Simulation summary

When Pr2NiGe3 in P6/mmm is calculated with DFT (r2SCAN), the density is 7.19 g/cm³, the energy above competing phases is -15 meV/atom and the states at Fermi level is 0.40 per eV per atom.